DFT results

* the reaction MoH2Cp2* + H* → MoHCp2* + H2* on Mo(110) precovered with 11.4 H per nm², 1.75 nm² cell: RPBE//rev-vdW-DF2 (remark: an adsorbed state may be short-lived; the barrier may be far too high, as the path may not begin at the reactant's lowest pose) activation barrier from the separately adsorbed reactants 2.85 eV
* RuF₅ + Zn → RuF₄ + ZnF reaction with all species adsorbed on Ru(0001): optB88-vdW//rev-vdW-DF2 (remark: the same calculation in rev-vdW-DF2 missed its lab check; the saddle is only one stage's, and another may be higher; DFT didn't follow the whole path) activation barrier from the separately adsorbed reactants 0.06 eV